We ran HSE06 hybrid DFT on Mg3Ir2RuIn3 in P-62m and found that its calculated energy gap is 0.00 eV. We ran MACE-MPA-0 (machine-learned potential) on BaAg2MoS4 in I222 (remark: not the ground state; doubtful: it relaxed to a cell whose proportions differ from the given one's by over 8%) and found that its mean atomic volume is 24.8 A^3/atom. When Li4Pd4Ge in I4/mmm is calculated with DFT (PBEsol) (remark: without LO-TO splitting), the highest Γ-point phonon frequency is 448 cm-1. We ran r2SCAN meta-GGA on ScCu3Ga2O6 in P-3m1 (remark: doubtful: two programs disagree under PBEsol) and found that its κ_L,c(300 K) is 22.90 W m-1 K-1.